[r2SCAN + SOC] orthorhombic Au1 Fe1 Ni2 (space group #47): orbital moments (spins along c, Fe) = 0.058 μB, orbital moments (spins along b, Fe) = 0.048 μB, orbital moments (spins along b, Ni) = 0.053 μB
[r2SCAN + SOC] trigonal Ge3 Se1 Te2 (space group #156), electrons (remark: The undoped crystal's own electrons and holes change the coefficient by 10 μV/K or more up to 10¹⁸ per cm³ at 600 K and up to 10¹⁹ at 900 K, and the second set's often at heavier doping and lower temperature too. Those values hang on the gap, and on giving electrons and holes the same relaxation time. r2SCAN usually makes a gap too narrow. HSE06 gives these bands a gap of 0.57 eV): highest power factor over relaxation time (900 K) = 260 ×10¹⁰ W/(m K² s)
[r2SCAN with HSE06 band edges] β-Ga2O3(100) contacted by PdSi (remark: this method failed its lab check): electron barrier = 0.00 eV
[r2SCAN+U] LaNiTeO6 (space group C2): rms displacement along one axis at 298 K (La) = 0.079 Å, rms displacement along one axis at 298 K (Ni) = 0.066 Å, rms displacement along one axis at 298 K (Te) = 0.062 Å, rms displacement along one axis at 298 K (O) = 0.088 Å
[r2SCAN + SOC] tetragonal Co1 Mn2 Pt9 (space group #123): magnetic anisotropy constant = 0.64 MJ/m³, magnetic anisotropy energy = 0.23 meV per magnetic atom, magnetic anisotropy field = 1.9 T, magnetic hardness parameter = 1.07, bound on the energy product = 138 kJ/m³
[r2SCAN shifted to the HSE06 gap] tetragonal Co2 K1 Se2 (space group #139): refractive index at 589 nm (across c) = 4.03, refractive index at 589 nm (along c) = 2.70
[r²SCAN] monoclinic N6 Pu1 Sm2 Sr3 (space group #12): sizes of spin moments without 4f moments (with spin-orbit coupling, Pu) = 2.18 μB, net spin moment without 4f moments (with spin-orbit coupling) = 1.92 μB per formula unit
[r2SCAN + SOC] trigonal Cs1 Gd1 O8 W2 (space group #164): magnetic anisotropy constant = -0.16 MJ/m³, magnetic anisotropy energy = -0.26 meV per magnetic atom
[r²SCAN] tetragonal Pb1 Pt2 Yb2 (space group #127): states at Fermi level with spin-orbit coupling = 1.77 per eV per atom
[r2SCAN+rVV10] orthorhombic Au1 Ba2 Hf1 Te5 (space group #36): field gradient Vzz (Au) = 28.2 ×10²¹ V/m², field gradient's asymmetry (Au) = 0.57, quadrupole coupling size (Au) = 373 MHz, highest NQR line (Au) = 197 MHz, field gradient's asymmetry (Hf) = 0.05
[r2SCAN + SOC] hexagonal P1 Pd1 Ti1 (space group #189): magnetic anisotropy constant = -0.37 MJ/m³, magnetic anisotropy energy = -0.099 meV per magnetic atom
[r²SCAN] rhombohedral Hf2 In1 O12 P3 (space group #167), at 300 K: median free path (heat carriers) = 1.6 nm, median lifetime (heat carriers) = 0.86 ps
[r2SCAN+rVV10] monoclinic F6 In1 Ir1 (space group #12): field gradient Vzz (Ir) = 8.87 ×10²¹ V/m², field gradient's asymmetry (Ir) = 0.38
[r2SCAN+rVV10 with HSE06 band edges] Amm2 KNbO3(100) on Fm-3m PbS(100) (remark: this method missed its lab check): conduction offset (film less substrate) = -0.08 eV
[r2SCAN with HSE06 band edges] orthorhombic F5 Hf1 Rb1 (space group #64), Nb dopant on a Hf site (Nb(Hf)): transition level above valence band (+1/0) = 5.53 eV, transition level below conduction band (+1/0) = 3.58 eV, transition level below conduction band (0/-1) = 1.78 eV
[r²SCAN] orthorhombic Ge1 O2 (space group #40), at 600 K: lattice thermal conductivity within one 100 nm grain (a) = 2.7 W/(m K), lattice thermal conductivity within one 100 nm grain (b) = 2.3 W/(m K), lattice thermal conductivity within one 100 nm grain (c) = 4.5 W/(m K)
[HSE06] melt-quenched amorphous O0.7143Nb0.2857, Co dopant on a Nb site (Co(Nb)) (remark: this method missed its lab check; a learned potential made the glass; only 2 of 6 sites gave a value): standard deviation over sites of the vertical level above valence band (charge -2 to -1) = 0.36 eV, standard deviation over sites of the vertical level above valence band (charge -4 to -3) = 0.23 eV
[r2SCAN+U with HSE06's shift] melt-quenched amorphous Si0.8La0.2OxNy (N/(N+O) = 0.21) (remark: a learned potential made the glass): computed Tauc gap = 5.104 eV, refractive index at 633 nm = 1.719
[r²SCAN] rhombohedral Al2 Ba2 Pt1 (space group #166): computed band gap with spin-orbit coupling = 0.00 eV
[r²SCAN] tetragonal F6 Ir1 Na2 (space group #136): quadrupole coupling size (Ir) = 846 MHz, highest NQR line (Ir) = 424 MHz
[r²SCAN] AuScS2 (space group P2/c), 197Au Mössbauer spectrum: quadrupole splitting (Au) = -4.47 mm/s, field gradient Vzz (Au) = -42.2 ×10²¹ V/m², field gradient's asymmetry (Au) = 0.05
[r²SCAN] hexagonal Au1 In2 La6 (space group #189), 197Au Mössbauer spectrum: quadrupole splitting (Au) = 3.33 mm/s, field gradient Vzz (Au) = 31.4 ×10²¹ V/m², field gradient's asymmetry (Au) = 0.07
[r2SCAN+rVV10 with HSE06 band edges] film of Bi2Te3(0001) on MgSe(100): valence offset (film less substrate) = 0.11 eV, conduction offset (film less substrate) = -2.34 eV
[r²SCAN] ZrPd3Au3 (space group P63/m): field gradient Vzz (Au) = -9.16 ×10²¹ V/m², field gradient's asymmetry (Au) = 0.40, quadrupole coupling size (Au) = 121 MHz, highest NQR line (Au) = 62.1 MHz
[r²SCAN] orthorhombic Ag2 La1 Pt1 (space group #63): field gradient's asymmetry (La) = 0.36, field gradient Vzz (Pt) = 29.9 ×10²¹ V/m², field gradient's asymmetry (Pt) = 0.31
[r2SCAN + SOC] tetragonal Co2 N1 Ru1 Zn1 (space group #123): orbital moments (spins along c, Co) = 0.024 μB
[r²SCAN] Ba2SrPt2 (space group P4/mbm): field gradient Vzz (Pt) = 2.30 ×10²¹ V/m², field gradient's asymmetry (Pt) = 0.96
[r²SCAN] rhombohedral H6 Ir2 Mg1 Th1 (space group #166), 193Ir Mössbauer spectrum: quadrupole splitting (Ir) = -0.70 mm/s, field gradient Vzz (Ir) = -4.56 ×10²¹ V/m², field gradient's asymmetry (Ir) = 0.00
[r2SCAN with HSE06 band edges] rhombohedral O2 Rb1 Y1 (space group #166), Rb-on-Y antisite defect (Rb(Y)), in the growth that favours it most (remark: further charges may be stable): formation energy with Fermi level in mid gap = 0.23 eV
[r2SCAN+rVV10] monoclinic Br6 Cd1 Os1 (space group #12), 189Os Mössbauer spectrum: quadrupole coupling (Os) = 18.99 mm/s, field gradient Vzz (Os) = 26.7 ×10²¹ V/m², field gradient's asymmetry (Os) = 0.04
[r²SCAN] trigonal Ir1 Ni2 Sc3 (space group #164): field gradient Vzz (Ir) = -1.02 ×10²¹ V/m², field gradient's asymmetry (Ir) = 0.00, quadrupole coupling size (Ir) = 20.1 MHz, highest NQR line (Ir) = 10.0 MHz
[r²SCAN] a-Al0.9Ho0.1O1.5 on top of Si (remark: a learned potential made the glass; this method failed its lab check): insulator density = 3.687 g/cm³, insulator's optical permittivity = 2.802